When Ir on Si's site in diamond cubic Si [Fd-3m] (charge +1) is calculated with r²SCAN (remark: such values missed their lab check; one k-point can split like atoms by about 0.3 eV; the frozen core may make Si's shifts 10 to 20% too large), the initial-state Si 2p binding-energy shift from the perfect crystal (mean over 4 atoms 2.3 Å from the defect's centre) is 0.46 eV, the initial-state Si 2p binding-energy shift from the perfect crystal (mean over 9 atoms 3.8 Å from the defect's centre) is 0.28 eV and the initial-state Si 2p binding-energy shift from the perfect crystal (mean over 2 atoms 3.9 Å from the defect's centre) is 0.27 eV.